| Formula | Symmetry | Theory | Electric field gradient Vzz at Ag [×10²¹ V/m²] | EFG asymmetry parameter η at the Ag site | Electric field gradient Vzz at I [×10²¹ V/m²] | EFG asymmetry parameter η at the I site | Magnitude of CQ(I) [MHz] | Maximum iodine nuclear quadrupole resonance (NQR) frequency [MHz] |
|---|---|---|---|---|---|---|---|---|
| AgIO3 | Pbca, no. 61 | r2SCAN+rVV10 | -6.49 | 0.73 | -53.3 | 0.08 | 887 | 266 |